AlN, N-H pair (N_i–H_i), q = +1, point group C1 by r2SCAN -> bond length H-N (at the defect) 1.032 Å, distance H···N (to the nearest acceptor that the defect's H faces) 2.052 Å, net spin moment 1 μB